Computed values

Crystal & Symmetry & Method & Bulk modulus under hydrostatic loading [GPa] \\
\hline
orthorhombic BiLa₂F₁₁ & Ibam & DFT-r2SCAN & 62.9 \\
Sr2AuGa3 & P-6m2 & DFT-r2SCAN & 44.5 \\